1. MgCd2ZnSe4 (space group P1): PET-OMAD-S+D3(BJ) (machine-learned potential) (remark: without LO-TO splitting) maximum zone-center phonon frequency (no LO-TO splitting) 301 cm⁻¹
2. TiBi (space group Pm-3m): DFT-HSE06 calculated band gap Eg 0.00 eV
3. Sn7S2Se2Te3 (space group C2/m), +3% [100] uniaxial strain: PET-OMAD-S (machine-learned potential) strain energy 5.387 meV atom⁻¹, applied uniaxial stress (σ > 0 for tension) 1.935 GPa
4. Cr3Al2C2 (space group Cmmm): PET-OMat-S (machine-learned potential) (remark: not the ground state) frequency of the lowest Γ-point optical mode (negative values denote imaginary frequencies) -230.5 cm⁻¹
5. wurtzite-derived ZnSiN2: DFT-HSE06 volume 10.3 A^3/atom
6. PbSn2Se2Te (space group Cmc21): PET-OMat-S (machine-learned potential) B0 25 GPa
7. Na2Hg2CaBi2 (space group R-3m), under biaxial strain of +1% in the (0001) plane: MACE-MPA-0 (machine-learned potential) volume 32.0 A^3/atom
8. ZnPb3S3Se (space group Pmmm): DFT-r2SCAN formation enthalpy -0.56 eV/atom